{"formula": "pre-reaction complex of the gas-phase protolysis PtCl2(CO)2 + (CH3)2NNH2 → Pt(CH3N(CH3)NH)Cl(CO)2 + HCl", "case": "multiplicity = 1", "xc": "ωB97X-D3(BJ)", "Pt–Cl distance (bond broken in the reaction) [angstrom]": 2.31, "MBO of the Pt–Cl bond that breaks in the reaction": 0.76, "H–N distance (bond broken in the reaction) [angstrom]": 1.02, "MBO of the H–N bond that breaks in the reaction": 0.98, "distance between the Pt and N atoms that become bonded in the reaction [angstrom]": 2.78, "MBO of the Pt–N bond that forms in the reaction": 0.00}
{"formula": "Au(111) (clean surface)", "case": "ordered monolayer of the alcohol C10H5F17O (R-OH → RO* + ½ H2, R = 1H,1H,2H,2H-perfluorodecyl), surface density 2.29 molecules per nm², 1 in each cell", "xc": "rev-vdW-DF2", "remark": "this kind of calculation missed its lab check; without the herringbone reconstruction", "coating thickness t (highest atom of the surface before coating to highest atom of the monolayer, H ignored) [angstrom]": 10.1}